First-principles data

A Zn atom occupying an Al lattice site in sapphire (Al₂O₃) (lowest-energy configuration for each charge state) was studied in r2SCAN meta-GGA (remark: the supercell may bias an open shell's anisotropy; not checked against measurements), where its lowest principal value of the elastic dipole tensor for q = +1, EF = E_VBM (positive = expansive) equals 4.0 eV, its intermediate principal value of the force dipole tensor (elastic dipole, positive for dilation of the crystal) in the +1 charge state, EF at the valence band top equals 4.0 eV and its elastic dipole tensor, max. principal value (q = +1, EF at VBM, > 0 for expansion) equals 11.9 eV. Within harmonic transition-state theory on RPBE//rev-vdW-DF2, the surface reaction CH₃Br* → CH₃* + Br* on the Al-terminated γ-TiAl(110) surface is found to have a log10 of the forward rate constant in s⁻¹ at 200 °C of 4.2, a log10 of the forward rate constant in s⁻¹ at 300 °C of 5.7, a log10 of the forward rate constant in s⁻¹ at 400 °C of 6.7, a log10(k_rev/s⁻¹) at 300 °C, per site at unit coverages of -5.1 and a log₁₀ of the surface reaction probability per collision from the gas phase at 300 °C of -9.4. atomic F on the bare rutile GeO₂(110) surface (0.93 adsorbates per nm²) was studied in HSE06-D3//r2SCAN+rVV10 (remark: not checked against measurements; the program warned about an electronic state; a self-trapped state could be lower; the gap nearly closes, so it's sensitive to the cell and method; depends on the slab's thickness), where its adsorption energy, negative when adsorption is favourable equals -1.44 eV and its ΔE_ads relative to ½ F₂(g) equals -0.67 eV. Within harmonic transition-state theory on optB88-vdW//rev-vdW-DF2, the reaction SiF2N(CH3)2* → SiFN(CH3)2* + F* on Si-terminated CoSi2(111) (remark: the same calculation in rev-vdW-DF2 missed its lab check on barriers) is found to have a log10 of the forward rate constant in s⁻¹ at 200 °C of 3.3, a log10 of the forward rate constant in s⁻¹ at 300 °C of 5.0, a log10 of the forward rate constant in s⁻¹ at 400 °C of 6.2 and a log10(k_rev/s⁻¹) at 300 °C, per site at unit coverages of 11.4.